Relaxed structures from a DFT study of W on Hf's site near the interface of monoclinic HfO2(001) on amorphous SiO2

They can include metastable forms and reference structures, such as a clean host or a free molecule. Learned potentials proposed many of the starting structures, and made any amorphous part.

A periodic cell (Hf49O178Si39W, charge -3, net moment 1 μB), relaxed in r2SCAN:
267
Lattice="11.4649 0 0 0.1224 11.5557 0 0 0 26.6217" pbc="T T T"
O 1.008 6.558 0.03
O 3.463 11.158 0.031
O 10.574 1.789 0.091
O 0.563 3.987 0.112
O 7.992 8.8 0.126
O 2.974 8.213 0.171
O 6.282 4.155 0.272
O 2.805 2.151 0.525
O 9.731 5.277 0.504
O 0.732 9.203 0.525
W 4.087 6.567 0.592
O 7.494 0.143 0.741
Hf 5.697 11.342 0.765
Hf 9.997 8.974 0.977
Hf 7.874 4.467 1.248
Hf 0.841 2.188 1.254
Hf 9.185 0.761 1.42
Hf 4.814 3.222 1.371
O 3.51 4.812 1.546
Hf 0.188 5.553 1.602
Hf 6.739 7.834 1.646
Hf 2.454 10.005 1.593
O 1.228 0.248 1.778
O 8.396 2.655 1.784
O 5.807 9.604 1.848
O 10.659 7.336 1.977
O 5.388 6.328 2.116
O 5.553 1.454 2.387
O 7.907 6.162 2.413
O 10.172 10.658 2.397
O 0.946 3.728 2.57
O 10.858 1.721 2.745
O 3.297 8.496 2.732
O 8.614 8.677 2.671
O 3.953 11.037 2.701
O 6.383 3.98 2.789
O 1.642 6.273 2.863
O 3.616 2.885 3.201
O 10.36 5.107 3.238
O 8.269 0.597 3.333
O 1.229 9.732 3.277
Hf 2.641 4.639 3.637
Hf 7.178 2.289 3.695
Hf 9.486 6.979 3.685
Hf 0.367 11.541 3.656
O 6.237 7.812 3.772
Hf 4.896 9.344 3.772
Hf 4.019 1.069 4.002
Hf 6.235 5.771 4.019
Hf 1.817 7.93 4.143
Hf 8.684 10.289 4.075
Hf 10.893 3.357 4.158
O 1.971 0.813 4.385
O 6.669 10.278 4.379
O 8.891 3.061 4.49
O 4.297 5.395 4.478
O 11.23 7.599 4.548
O 5.887 1.337 5.051
O 1.354 3.667 5.096
O 8.223 5.937 5.077
O 10.569 10.568 5.054
O 3.707 8.236 5.219
O 11.185 1.485 5.348
O 6.609 3.774 5.349
O 8.947 8.417 5.346
O 4.371 10.737 5.335
O 2.07 6.116 5.431
O 3.621 2.054 5.898
O 1.387 8.995 5.926
O 10.522 4.383 5.966
O 8.315 11.262 5.975
O 5.953 6.526 6.059
Hf 1.627 1.758 6.272
Hf 8.469 4.086 6.3
Hf 10.856 8.645 6.313
Hf 6.305 11.009 6.277
Hf 3.941 6.369 6.381
Hf 9.918 0.452 6.71
Hf 5.345 2.778 6.698
Hf 7.675 7.349 6.713
Hf 3.133 9.667 6.742
Hf 0.789 5.09 6.769
O 6.671 9.124 7.025
O 2.152 11.466 7.037
O 8.949 2.247 7.1
O 4.345 4.525 7.125
O 11.319 6.879 7.212
O 6.228 1.075 7.657
O 1.665 3.374 7.71
O 8.59 5.679 7.74
O 10.899 10.299 7.65
O 4.009 7.969 7.793
O 4.792 10.546 7.929
O 0.121 1.315 7.957
O 7.017 3.662 7.957
O 2.453 5.941 8.043
O 9.352 8.225 8.007
O 4.294 2.452 8.55
O 2.023 9.324 8.515
O 8.878 0.132 8.558
O 11.192 4.755 8.63
O 6.681 7.078 8.653
Hf 7.912 1.905 8.918
Hf 5.68 8.827 8.915
Hf 1.096 11.135 8.869
Hf 3.331 4.225 8.96
Hf 10.228 6.542 9.043
Hf 4.726 0.622 9.279
Hf 9.404 9.852 9.335
Hf 0.182 2.929 9.362
Hf 7.129 5.237 9.39
Hf 2.503 7.571 9.442
O 2.719 0.261 9.671
O 7.41 9.573 9.686
O 9.653 2.563 9.774
O 5.082 4.977 9.806
O 0.525 7.152 9.901
O 6.603 0.809 10.233
O 11.282 10.136 10.214
O 2.059 3.173 10.312
O 8.965 5.447 10.404
O 4.431 7.754 10.397
O 7.238 3.425 10.484
O 5.151 10.231 10.51
O 0.466 1.01 10.557
O 2.806 5.613 10.63
O 9.693 7.955 10.723
O 4.357 1.591 11.091
O 2.115 8.857 11.114
O 8.991 10.951 11.145
O 11.269 3.845 11.267
Hf 2.354 1.212 11.516
O 6.707 6.148 11.514
Hf 9.16 3.56 11.551
Hf 4.718 5.922 11.591
Hf 7.076 10.464 11.585
Hf 0.119 8.274 11.69
Hf 6.229 2.195 11.774
Hf 10.764 11.549 11.835
Hf 3.865 9.469 11.886
Hf 1.558 4.569 12.013
Hf 8.426 7.01 12.325
O 7.541 8.753 12.343
O 5.039 3.863 12.446
O 3.031 11.143 12.371
O 1.45 6.898 12.566
O 11.026 9.852 12.732
O 7.24 0.62 12.927
O 9.678 1.639 12.861
O 2.571 2.881 12.864
O 4.003 7.739 13.02
O 7.591 3.071 13.137
O 9.332 4.934 13.063
O 5.469 10.489 13.09
O 0.7 0.653 13.177
O 3.291 5.401 13.243
O 10.475 7.074 13.166
Si 4.053 3.103 13.506
O 4.802 1.591 13.64
Si 2.715 6.884 13.562
Si 8.263 1.688 13.659
O 0.483 4.783 13.654
Si 10.576 5.566 13.891
Si 5.045 0.035 14.232
O 8.027 6.935 14.348
O 1.603 9.795 14.273
Si 0.822 11.256 14.464
O 4.009 3.609 15.007
O 2.296 7.359 15.066
O 3.939 11.009 15.086
O 10.79 10.995 15.101
O 8.213 1.643 15.299
O 6.132 0.204 15.416
O 10.398 5.38 15.509
Si 1.598 8.748 15.519
O 8.931 9.098 15.581
O 1.519 0.366 15.73
Si 8.182 7.646 15.758
O 11.509 8.585 15.923
Si 10.344 9.726 16.01
Si 6.902 1.343 16.239
Si 2.898 11.063 16.296
O 5.996 2.685 16.488
Si 4.613 3.546 16.481
O 6.746 7.854 16.469
O 2.431 9.54 16.681
O 4.798 5.087 16.925
Si 10.218 5.828 17.038
O 8.98 6.857 16.971
O 3.456 2.879 17.39
O 10.258 10.222 17.537
O 3.392 0.234 17.596
O 0.082 6.574 17.594
O 7.24 0.734 17.704
O 4.522 7.674 17.653
Si 6.023 8.304 17.823
O 6.245 9.897 17.921
Si 4.14 6.125 17.981
O 2.55 5.955 18.081
O 9.994 4.63 18.163
Si 3.046 1.641 18.325
O 1.475 1.665 18.68
Si 7.024 11.064 18.731
Si 1.15 6.35 18.771
Si 10.058 10.521 19.093
O 6.521 7.722 19.27
O 10.715 0.333 19.446
O 4.801 5.734 19.401
O 8.455 10.617 19.377
O 3.969 1.756 19.63
Si 10.655 4.343 19.646
O 1.33 7.688 19.643
O 0.594 5.159 19.716
Si 0.36 1.433 19.837
O 5.984 11.454 19.903
O 10.988 2.801 19.961
O 10.748 9.349 19.984
Si 6.003 6.479 20.178
O 7.257 5.493 20.357
O 1.821 10.113 20.446
Si 0.746 8.889 20.534
Si 4.806 0.85 20.669
O 9.69 4.818 20.85
O 1.16 0.982 21.193
O 3.671 0.022 21.511
O 5.748 1.834 21.508
Si 8.261 5.051 21.548
O 5.383 6.863 21.631
Si 2.2 11.232 21.579
O 5.056 4.265 22.136
O 0.63 8.447 22.087
O 7.64 3.664 22.163
Si 6.138 3.087 22.436
O 8.36 6.252 22.643
Si 5.009 5.766 22.788
O 1.777 10.59 23.018
Si 0.829 9.304 23.458
O 3.674 6.063 23.581
O 6.031 2.489 23.935
O 6.178 5.748 23.892
Si 7.506 6.626 24.005
O 10.852 9.8 23.953
O 7.192 8.185 24.22
O 10.178 0.69 24.326
O 11.458 2.94 24.425
O 8.347 10.389 24.534
O 3.575 1.422 24.631
O 1.901 4.749 24.605
O 1.463 8.403 24.631
O 10.801 5.415 24.736
Si 9.875 10.746 24.822
Si 4.827 2.428 25.002
Si 0.474 4.336 25.134
Si 3.369 5.339 25.075
Si 11.189 1.568 25.201
O 4.223 3.903 25.182
O 8.288 6.016 25.268
Si 7.319 9.387 25.338
O 1.172 0.896 25.611
O 6.009 10.229 25.724
Si 9.821 6.197 25.761
O 10.2 7.736 25.945
Si 2.781 0.967 25.984
Si 1.436 8.042 26.223
O 5.288 1.776 26.427
O 10.076 10.732 26.428
O 5.692 7.315 26.577

A periodic cell (Hf49O178Si39W, charge +2), relaxed in HSE06:
267
Lattice="11.4649 0 0 0.1224 11.5557 0 0 0 26.6217" pbc="T T T"
O 10.531 1.834 0.098
O 0.547 4.098 0.075
O 7.99 8.8 0.077
O 3.495 11.352 0.084
O 6.147 4.262 0.339
O 1.375 6.756 0.337
O 2.815 2.329 0.52
O 9.641 5.294 0.52
O 0.645 9.303 0.499
O 7.486 0.261 0.593
Hf 5.73 11.411 0.645
O 5.331 7.188 0.69
W 3.608 6.892 0.84
Hf 10.042 9.017 0.971
Hf 0.8 2.228 1.228
Hf 7.792 4.48 1.253
Hf 9.153 0.779 1.403
Hf 4.763 3.188 1.384
Hf 2.418 10.128 1.512
O 3.621 5.249 1.623
Hf 0.119 5.569 1.623
Hf 6.91 8.04 1.709
O 1.222 0.296 1.759
O 8.315 2.668 1.805
O 5.897 9.738 1.879
O 10.644 7.356 2.027
O 5.434 1.451 2.321
O 3.281 8.121 2.347
O 7.718 6.174 2.42
O 10.158 10.666 2.401
O 0.908 3.756 2.56
O 10.839 1.712 2.732
O 8.608 8.666 2.708
O 6.299 3.995 2.82
O 3.854 10.895 2.782
O 1.538 6.189 2.973
O 3.551 2.951 3.142
O 10.278 5.085 3.205
O 1.328 9.708 3.244
O 8.14 0.537 3.256
O 5.868 7.566 3.413
Hf 7.163 2.281 3.697
Hf 9.493 6.95 3.734
Hf 0.355 11.537 3.663
Hf 2.539 4.624 3.816
Hf 4.883 9.358 3.762
Hf 3.958 1.087 4.005
Hf 8.681 10.308 4.125
Hf 10.839 3.331 4.177
Hf 6.293 5.673 4.182
Hf 1.714 7.9 4.157
O 1.946 0.812 4.373
O 8.853 3.009 4.515
O 4.298 5.383 4.459
O 6.658 10.001 4.46
O 11.203 7.536 4.599
O 5.848 1.323 4.996
O 10.56 10.554 5.039
O 1.289 3.642 5.124
O 8.204 5.93 5.093
O 3.618 8.273 5.064
O 11.171 1.462 5.33
O 4.392 10.741 5.332
O 6.607 3.788 5.378
O 8.949 8.39 5.362
O 2.072 6.072 5.466
O 3.588 2.092 5.835
O 10.488 4.39 5.943
O 1.348 8.95 5.917
O 8.278 11.315 5.9
O 5.944 6.62 6.005
Hf 1.595 1.736 6.306
Hf 6.274 10.967 6.315
Hf 8.473 4.058 6.37
Hf 3.931 6.352 6.399
Hf 10.833 8.617 6.382
Hf 9.902 0.427 6.736
Hf 5.313 2.761 6.722
Hf 3.098 9.659 6.732
Hf 0.749 5.068 6.845
Hf 7.686 7.354 6.803
O 2.14 11.446 7.018
O 8.976 2.244 7.136
O 4.377 4.545 7.144
O 6.716 9.135 7.096
O 11.315 6.863 7.261
O 6.197 1.053 7.636
O 10.871 10.277 7.642
O 1.639 3.343 7.713
O 3.996 7.966 7.72
O 8.559 5.657 7.756
O 0.102 1.278 7.944
O 4.776 10.518 7.918
O 7.012 3.618 7.988
O 9.34 8.191 8.027
O 2.45 5.904 8.059
O 8.809 0.077 8.503
O 4.253 2.421 8.502
O 2.011 9.302 8.492
O 11.139 4.702 8.624
O 6.642 7.03 8.653
Hf 7.903 1.873 8.918
Hf 5.654 8.81 8.948
Hf 1.084 11.106 8.89
Hf 3.32 4.205 8.999
Hf 10.214 6.516 9.098
Hf 4.685 0.599 9.293
Hf 0.148 2.884 9.398
Hf 9.364 9.83 9.38
Hf 7.084 5.209 9.457
Hf 2.473 7.555 9.473
O 2.694 0.263 9.657
O 7.376 9.531 9.727
O 9.628 2.427 9.869
O 5.086 4.877 9.868
O 0.519 7.087 9.938
O 6.573 0.851 10.244
O 11.25 10.143 10.197
O 2.014 3.185 10.306
O 8.956 5.369 10.383
O 4.415 7.742 10.366
O 0.459 0.994 10.549
O 7.331 3.292 10.53
O 5.125 10.235 10.507
O 2.833 5.604 10.65
O 9.686 7.92 10.72
O 4.304 1.637 11.051
O 2.102 8.826 11.106
O 8.96 10.953 11.13
O 11.244 3.858 11.255
Hf 2.309 1.216 11.541
O 6.706 6.118 11.497
Hf 9.207 3.616 11.6
Hf 4.697 5.913 11.649
Hf 7.05 10.462 11.612
Hf 0.106 8.239 11.732
Hf 6.115 2.201 11.804
Hf 10.748 11.534 11.845
Hf 3.85 9.464 11.904
Hf 1.542 4.595 12.054
O 3.012 11.136 12.323
Hf 8.391 7.032 12.412
O 7.506 8.761 12.371
O 5.001 3.865 12.496
O 1.456 6.866 12.589
O 10.996 9.829 12.702
O 9.624 1.653 12.791
O 7.197 0.673 12.872
O 2.537 2.894 12.852
O 7.604 3.068 13.039
O 4.005 7.683 12.976
O 0.69 0.649 13.149
O 9.328 4.949 13.076
O 5.442 10.517 13.081
O 10.466 7.065 13.173
O 3.274 5.379 13.287
O 4.775 1.607 13.587
Si 3.989 3.116 13.559
Si 2.715 6.877 13.602
Si 8.239 1.703 13.651
O 0.444 4.771 13.652
Si 10.561 5.576 13.943
Si 5.029 0.061 14.24
O 1.601 9.828 14.265
O 8.053 6.924 14.37
Si 0.826 11.287 14.477
O 3.89 3.512 15.073
O 2.321 7.42 15.069
O 10.784 11.015 15.053
O 3.912 11.072 15.069
O 8.196 1.681 15.268
O 6.136 0.26 15.381
O 10.378 5.369 15.533
Si 1.622 8.81 15.542
O 8.979 9.088 15.545
O 1.509 0.416 15.722
Si 8.22 7.659 15.782
O 11.544 8.646 15.959
Si 10.357 9.765 16.008
Si 6.889 1.391 16.241
Si 2.9 11.141 16.31
O 6.001 2.744 16.438
O 6.764 7.89 16.411
Si 4.611 3.589 16.506
O 2.461 9.612 16.681
O 4.789 5.163 16.79
O 9.008 6.869 16.985
Si 10.236 5.827 17.075
O 3.54 2.981 17.538
O 10.227 10.313 17.502
O 3.416 0.339 17.57
O 0.136 6.543 17.56
O 4.57 7.72 17.65
O 7.206 0.783 17.7
Si 6.072 8.339 17.779
Si 4.196 6.162 17.925
O 6.293 9.925 17.884
O 2.617 5.998 18.095
O 10.012 4.65 18.209
Si 3.079 1.7 18.387
O 1.507 1.707 18.716
Si 7.033 11.093 18.721
Si 1.196 6.346 18.753
Si 10.06 10.577 19.069
O 6.659 7.712 19.17
O 4.954 5.695 19.275
O 10.747 0.358 19.448
O 8.466 10.688 19.372
O 1.318 7.689 19.625
O 3.972 1.729 19.716
Si 10.721 4.354 19.667
O 0.667 5.146 19.696
Si 0.386 1.45 19.857
O 10.741 9.372 19.919
O 5.972 11.412 19.895
O 11.017 2.814 20.009
Si 6.146 6.457 20.035
O 7.376 5.464 20.305
Si 0.717 8.893 20.481
O 1.819 10.091 20.462
Si 4.814 0.782 20.701
O 9.805 4.862 20.907
O 1.179 0.968 21.214
Si 8.339 5.013 21.513
O 5.501 6.858 21.485
O 5.795 1.718 21.572
Si 2.199 11.207 21.58
O 3.8 11.522 21.562
O 5.223 4.225 22.008
O 0.536 8.447 22.041
O 7.75 3.601 22.117
Si 6.253 3.023 22.362
Si 5.072 5.739 22.556
O 8.319 6.182 22.668
O 1.73 10.564 23.028
O 3.583 5.882 23.135
Si 0.758 9.292 23.389
O 6.094 2.557 23.923
O 6.024 5.873 23.864
Si 7.432 6.627 23.949
O 10.805 9.775 23.985
O 7.159 8.193 24.209
O 10.193 0.688 24.33
O 11.333 2.973 24.416
O 1.738 4.773 24.438
O 8.315 10.438 24.505
O 3.576 1.489 24.602
Si 3.259 5.203 24.552
O 1.333 8.332 24.58
O 10.721 5.47 24.76
Si 9.85 10.762 24.798
Si 4.85 2.486 24.91
O 4.16 3.945 25.01
Si 0.358 4.355 25.083
Si 11.145 1.604 25.203
O 8.178 6.094 25.295
Si 7.317 9.414 25.264
O 1.175 1.075 25.694
O 3.525 6.286 25.727
O 5.98 10.17 25.718
Si 9.713 6.207 25.772
Si 2.804 1.129 25.978
O 10.284 7.674 26.047
Si 1.387 8.197 26.172
O 5.265 1.881 26.382
O 10.008 10.752 26.424
O 2.939 8.636 26.61

A periodic cell (Hf49O178Si39W, charge +1, net moment 1 μB), relaxed in HSE06:
267
Lattice="11.4649 0 0 0.1224 11.5557 0 0 0 26.6217" pbc="T T T"
O 10.52 1.826 0.114
O 0.528 4.079 0.075
O 2.89 8.58 0.113
O 7.928 8.767 0.087
O 3.471 11.319 0.087
O 1.22 6.733 0.232
O 6.199 4.194 0.321
O 2.806 2.298 0.542
O 9.66 5.304 0.51
O 0.606 9.315 0.527
O 7.473 0.239 0.627
Hf 5.708 11.393 0.693
O 5.144 7.082 1.024
Hf 9.987 9.008 0.985
W 3.313 6.748 1.093
Hf 0.802 2.222 1.236
Hf 7.806 4.466 1.26
Hf 9.143 0.771 1.41
Hf 4.778 3.197 1.397
Hf 2.427 10.101 1.55
Hf 0.097 5.56 1.59
Hf 6.775 7.951 1.66
O 1.214 0.303 1.778
O 8.336 2.662 1.818
O 3.634 4.953 1.755
O 5.895 9.725 1.899
O 10.647 7.35 2.01
O 5.481 1.447 2.363
O 7.737 6.161 2.429
O 10.146 10.668 2.405
O 3.301 8.3 2.545
O 0.922 3.794 2.554
O 10.848 1.737 2.743
O 1.806 6.294 2.697
O 8.591 8.656 2.697
O 6.325 4 2.826
O 3.881 10.94 2.777
O 3.58 2.879 3.221
O 10.329 5.111 3.218
O 8.166 0.548 3.284
O 1.294 9.738 3.274
O 5.963 7.6 3.535
Hf 7.165 2.277 3.701
Hf 2.628 4.599 3.724
Hf 9.489 6.979 3.711
Hf 0.355 11.55 3.665
Hf 4.878 9.346 3.759
Hf 3.985 1.05 4.034
Hf 1.776 7.94 4.148
Hf 8.676 10.291 4.102
Hf 10.867 3.339 4.175
Hf 6.327 5.679 4.184
O 1.954 0.797 4.398
O 8.87 3.032 4.509
O 4.331 5.393 4.466
O 6.666 10.047 4.461
O 11.242 7.542 4.551
O 5.874 1.316 5.034
O 10.562 10.55 5.042
O 1.322 3.632 5.102
O 8.229 5.931 5.102
O 3.654 8.256 5.142
O 11.172 1.465 5.335
O 4.394 10.726 5.342
O 6.621 3.778 5.385
O 2.066 6.072 5.37
O 8.97 8.382 5.355
O 3.608 2.046 5.889
O 1.375 8.964 5.912
O 8.296 11.293 5.921
O 10.509 4.38 5.951
O 5.963 6.571 6.055
Hf 1.609 1.734 6.295
Hf 10.86 8.619 6.346
Hf 6.296 10.965 6.307
Hf 8.49 4.053 6.357
Hf 3.937 6.356 6.374
Hf 9.914 0.416 6.721
Hf 5.329 2.753 6.724
Hf 3.123 9.658 6.749
Hf 0.777 5.065 6.8
Hf 7.704 7.347 6.795
O 2.148 11.442 7.033
O 8.981 2.235 7.131
O 4.366 4.53 7.127
O 6.72 9.12 7.091
O 11.325 6.856 7.228
O 10.889 10.27 7.639
O 6.215 1.048 7.657
O 1.657 3.349 7.708
O 8.578 5.653 7.758
O 4.011 7.954 7.752
O 0.115 1.282 7.946
O 4.793 10.516 7.927
O 7.029 3.62 7.99
O 2.453 5.915 8.017
O 9.36 8.19 8.019
O 8.836 0.079 8.513
O 4.285 2.432 8.531
O 2.02 9.3 8.498
O 11.164 4.706 8.609
O 6.68 7.036 8.673
Hf 7.918 1.868 8.909
Hf 5.674 8.804 8.944
Hf 1.096 11.109 8.881
Hf 3.328 4.207 8.973
Hf 10.234 6.511 9.071
Hf 4.704 0.597 9.292
Hf 0.163 2.89 9.38
Hf 7.105 5.205 9.442
Hf 9.382 9.825 9.366
Hf 2.493 7.553 9.457
O 2.709 0.262 9.66
O 7.393 9.541 9.721
O 9.643 2.434 9.867
O 5.098 4.893 9.852
O 0.532 7.099 9.916
O 11.262 10.137 10.198
O 6.59 0.847 10.252
O 2.027 3.184 10.301
O 8.972 5.37 10.381
O 4.433 7.739 10.379
O 0.471 0.994 10.547
O 7.343 3.291 10.53
O 5.141 10.231 10.509
O 2.838 5.605 10.623
O 9.697 7.917 10.716
O 4.32 1.621 11.064
O 2.116 8.829 11.098
O 8.973 10.951 11.131
O 11.256 3.866 11.248
Hf 2.322 1.214 11.533
O 6.72 6.116 11.505
Hf 9.22 3.623 11.59
Hf 4.712 5.921 11.624
Hf 7.063 10.465 11.604
Hf 0.115 8.248 11.709
Hf 6.13 2.202 11.798
Hf 10.758 11.536 11.834
Hf 3.858 9.467 11.899
Hf 1.555 4.595 12.032
O 3.015 11.136 12.332
Hf 8.402 7.034 12.403
O 7.518 8.762 12.367
O 5.01 3.863 12.48
O 1.462 6.868 12.565
O 11.011 9.833 12.7
O 9.634 1.653 12.793
O 2.545 2.895 12.848
O 7.207 0.675 12.875
O 7.615 3.073 13.039
O 4.008 7.699 12.983
O 9.343 4.952 13.077
O 5.452 10.52 13.081
O 0.688 0.648 13.154
O 10.476 7.074 13.171
O 3.285 5.386 13.26
Si 4 3.122 13.546
O 4.78 1.611 13.598
Si 8.248 1.707 13.648
O 0.464 4.778 13.642
Si 2.717 6.879 13.582
Si 10.581 5.583 13.932
Si 5.03 0.062 14.237
O 1.599 9.818 14.261
O 8.043 6.931 14.368
Si 0.818 11.274 14.47
O 3.917 3.549 15.054
O 2.307 7.402 15.055
O 10.777 11.003 15.057
O 3.914 11.069 15.069
O 8.195 1.684 15.268
O 6.136 0.256 15.382
O 10.401 5.383 15.526
Si 1.615 8.793 15.53
O 8.965 9.084 15.565
O 1.5 0.397 15.721
Si 8.203 7.653 15.785
O 11.537 8.633 15.95
Si 10.352 9.754 16.012
Si 6.888 1.389 16.237
Si 2.893 11.121 16.302
O 5.995 2.738 16.445
O 6.754 7.877 16.438
Si 4.606 3.585 16.501
O 2.458 9.59 16.67
O 4.781 5.15 16.831
O 8.99 6.852 16.981
Si 10.23 5.827 17.068
O 3.512 2.955 17.495
O 10.236 10.296 17.51
O 3.396 0.313 17.573
O 0.108 6.565 17.581
O 4.546 7.713 17.648
O 7.207 0.776 17.695
Si 6.047 8.334 17.797
Si 4.165 6.16 17.943
O 6.276 9.921 17.891
O 2.582 5.996 18.092
O 10.006 4.641 18.191
Si 3.057 1.687 18.366
O 1.485 1.705 18.694
Si 7.023 11.091 18.72
Si 1.172 6.358 18.767
Si 10.054 10.572 19.074
O 6.594 7.726 19.212
O 4.888 5.715 19.316
O 10.729 0.363 19.444
O 8.457 10.677 19.366
O 1.313 7.698 19.64
O 3.955 1.736 19.69
Si 10.692 4.357 19.662
O 0.631 5.163 19.71
Si 0.37 1.457 19.845
O 10.737 9.378 19.938
O 5.965 11.429 19.89
O 11.002 2.819 19.998
Si 6.079 6.472 20.085
O 7.317 5.481 20.322
Si 0.717 8.905 20.5
O 1.813 10.107 20.46
Si 4.802 0.805 20.688
O 9.75 4.852 20.884
O 1.171 0.987 21.197
O 5.774 1.758 21.541
Si 8.296 5.032 21.519
O 5.438 6.856 21.538
O 3.791 11.545 21.549
Si 2.19 11.23 21.577
O 7.693 3.635 22.135
O 5.14 4.233 22.057
O 0.55 8.467 22.059
Si 6.199 3.044 22.384
Si 5.031 5.744 22.635
O 8.318 6.215 22.655
O 1.716 10.604 23.023
O 3.591 5.946 23.3
Si 0.756 9.327 23.406
O 6.06 2.523 23.923
O 6.059 5.825 23.88
Si 7.436 6.628 23.956
O 10.788 9.796 23.97
O 7.119 8.183 24.219
O 10.16 0.689 24.349
O 11.288 2.974 24.425
O 1.761 4.699 24.453
O 8.293 10.412 24.511
O 3.552 1.478 24.618
O 1.354 8.409 24.604
Si 3.256 5.203 24.695
O 10.748 5.492 24.757
Si 9.822 10.757 24.809
Si 4.834 2.46 24.94
O 4.179 3.928 25.062
Si 0.357 4.347 25.083
Si 11.123 1.603 25.217
O 8.194 6.075 25.28
Si 7.282 9.404 25.283
O 1.157 1.077 25.699
O 5.956 10.179 25.731
Si 9.724 6.224 25.76
O 3.452 6.194 25.934
Si 2.789 1.105 25.998
O 10.222 7.714 26.02
Si 1.369 8.227 26.197
O 5.25 1.841 26.399
O 9.975 10.744 26.43
